Calculated properties

Formula	Space group	Functional	Remark	E$_f$ [eV per atom]	experiment
CBrN	R3m	RPA@r²SCAN	-	0.45	CBrN (Pmmn): formation enthalpy = 33.58 kcal/mol (298 K)
CuBiTe$_3$	No. 36	optB86b-vdW	doubtful: it includes the strain energy of another functional's geometry	-0.05	-